DFT results

r²SCAN+rVV10 run on clean Re(0001), etch step HCl(g) → Cl (on 3 Re) + H (on 3 Re) (HCl breaking its H-Cl bond), 1.05 nm² cell finished: zero-point correction to the adsorption energy before reaction = 0.03 eV, zero-point correction to the reaction energy (from the separated reactants to the product) = 0.04 eV
r²SCAN-D4//PBE0-D3(BJ) run on the gas-phase reaction SiHCl3 → SiCl2 + HCl (remark: not checked against measurements) finished: reaction enthalpy at 298 K = 243.2 kJ/mol
LAK on r²SCAN geometries run on amorphous In-Ga-Zn oxide (In:Ga:Zn = 1:3:2), O atom (bonded to 1 In, 1 Ga and 2 Zn at 1.86 to 2.22 Å), defect-free, quenched sample 7 (remark: such values missed their lab check; a learned potential made the glass) finished: quadrupole coupling C_Q of ¹⁷O = -3.25 MHz
r²SCAN+rVV10 with HSE06 band edges run on α-SnO (P4/nmm, tetragonal), potassium at the tin position (KSn), in the growth that favours it most, with chemical potentials relative to the elements of -1.5 eV for K and 0 eV for Sn (remark: an unsure finite-size correction; not converged with the cell's size; not checked against measurements) finished: formation energy with Fermi level at valence band top (charge -1) = 0.62 eV, formation energy with Fermi level in mid gap = 0.48 eV
r²SCAN run on orthorhombic Si2N2O (Cmc21, orthorhombic), silicon vacancy (VSi), charge 0 (remark: such values missed their lab check) finished: initial-state N 1s binding-energy shift from the perfect crystal (one atom 2.8 Å from the defect's centre) = 0.43 eV, initial-state O 1s binding-energy shift from the perfect crystal (one atom 3.0 Å from the defect's centre) = -0.17 eV, initial-state N 1s binding-energy shift from the perfect crystal (one atom 3.7 Å from the defect's centre) = -0.18 eV, initial-state N 1s binding-energy shift from the perfect crystal (one atom 3.8 Å from the defect's centre) = -0.28 eV, initial-state N 1s binding-energy shift from the perfect crystal (one atom 4.3 Å from the defect's centre) = -0.59 eV, initial-state N 1s binding-energy shift from the perfect crystal (one atom 4.6 Å from the defect's centre) = -0.57 eV
r²SCAN run on cubic CaF2, scandium at the calcium position (ScCa) finished: distance from the Sc atom to its nearest neighbour, F (charge +1) = 2.18 Å, displacement of the Sc atom from the lattice site (charge +1) = 0.01 Å, distance from the Sc atom to its nearest neighbour, F (charge -2) = 2.27 Å, displacement of the Sc atom from the lattice site (charge -2) = 0.31 Å
HSE06 on r²SCAN+rVV10 geometries run on polar orthorhombic Hf0.5Zr0.5O2 (space group 29) with cation-site Be at 6.25% and compensating O vacancies on 3.12% of the O sublattice, stress-free, one quasi-random Hf15Zr15Be2O62 cell, lowest unconstrained path found for polarization reversal in 32 formula units (remark: not checked against measurements; the saddle is unconfirmed; may be too low) finished: switching barrier = 98.2 meV per formula unit
LAK with a full core hole on r²SCAN geometries run on non-crystalline In–Ga–Zn oxide with [In]:[Ga]:[Zn] = 1:2:1, O atom (of a hydroxyl; neighbours Zn at 2.03 Å (which has 4 O), In at 2.14 Å (6 O), In at 2.44 Å (6 O); H at 0.973 Å; 0.97 Å from the defect) at interstitial H (charge +1; as a hydroxyl; nearest metals Zn at 2.4 Å, In at 2.6 Å, In at 2.6 Å, Ga at 2.9 Å and Ga at 3.0 Å) (remark: such values missed their lab check; a learned potential made the glass) finished: shift of the onset of the O K-edge absorption (relative to the same atom without the defect) = 1.61 eV, shift of the centroid of the O K-edge absorption (relative to the same atom without the defect) = 0.76 eV
PBEsol on HSE06 geometries run on 4H-SiC, boron at the carbon position (BC), 4H polytype, charge +1, spin 1, on the quasi-cubic site of C, about Cs symmetry, nucleus: B with 4 Si at 1.93 to 2.01 Å, part of the defect and with the most spin (remark: the ground state is unsure) finished: isotropic ¹¹B hyperfine coupling a = 6.53 MHz, axial ¹¹B hyperfine coupling b (A∥ = a + 2b) = -7.20 MHz, quadrupole coupling eQVzz/h of ¹¹B = -1.33 MHz, net spin on the atom (in its Voronoi cell) = 0.411 electrons
HISS run on single N-for-O substitution in amorphous-phase InGaZnO4, at an O site originally bonded to Ga at 1.85 Å, Zn at 2.05 Å, In at 2.16 Å, In at 2.55 Å (remark: a learned potential made the glass; not checked against measurements, and a related check on crystals missed; a single hole may be bound too weakly; one site in one model) finished: effective correlation energy U = 0.43 eV
r²SCAN+rVV10//rev-vdW-DF2 run on sublimation 1/2 Cu2(C9H19N2O)2(s) → CuC9H19N2O(g) (C9H19N2O has SMILES CCOC(=NC(C)C)[N-]C(C)C), molecular crystal, space group P21/c, 2 formula units per primitive cell (remark: the same calculation in rev-vdW-DF2 missed its lab check on differences between like compounds) finished: static sublimation energy (no vibrations) = 330.0 kJ/mol, sublimation enthalpy at 298 K = 323.2 kJ/mol
binary-encounter-Bethe (BEB) theory on Hartree-Fock orbitals with an ωB97M-V threshold run on gaseous ZrH3, name: zirconium trihydride (remark: not checked against measurements; Hartree-Fock's electronic state may differ from DFT's) finished: total electron-impact ionization cross section at 8 eV = 0.0457 Å², total electron-impact ionization cross section at 10 eV = 0.318 Å², total electron-impact ionization cross section at 12 eV = 0.809 Å², total electron-impact ionization cross section at 15 eV = 2.24 Å², total electron-impact ionization cross section at 20 eV = 4.05 Å², total electron-impact ionization cross section at 30 eV = 5.87 Å²
LDA on r²SCAN geometries run on BeTe (F-43m), extrinsic stacking fault on (111) finished: step in an electron's potential energy across the fault (going towards the cation face) = -0.051 eV
RPA+rSE@PBEsol//r²SCAN+rVV10 run on SiMe3Cl adsorbed on amorphous SiO2 with 4.1 Si-CH3 per nm², coverage 0.69 per nm², intact (remark: not checked against measurements; one small patch, and a learned potential made the glass) finished: adsorption energy (negative if bound) = -0.42 eV
rev-vdW-DF2 run on (2×1)-reconstructed Ge(001) with all other surface sites left bare, band of the bend of GeH bonded to three Ge (2 modes per cell) at the reacting site before the step I* + H* → HI(g) (at facing atoms of two dimer rows (Ge-I and Ge-H)), 2.6 nm² cell finished: harmonic wavenumber (intensity-weighted mean) = 507 cm-1
ωB97M-V//ωB97X-D3(BJ) run on gas-phase dissociation Ru(Me-amd)(CO)⁻ → Ru(Me-amd)⁻ + CO, Me-amd: N,N'-dimethylacetamidinato (remark: not checked against measurements; far from the other functionals) finished: dissociation energy at 0 K = 2.80 eV